At the DFT-HSE06 level, Al3CuNiLiY3 (P-6) shows a calculated band gap of 0.00 eV.
At the r²SCAN+rVV10 level, GaIn2F5 (I4mm) (uniaxial strain ∥ [110]: +2%, transverse dimensions constant) shows a calculated band gap of 2.83 eV.
At the TASK level, P4Se3 (Pnma) (keeping the As4Se3 lattice) shows a calculated band gap of 2.47 eV.
At the SOGGA level, CdAg2SiSe3Te (Cm) (-3% biaxial strain parallel to (100)) shows a calculated band gap of 0.32 eV.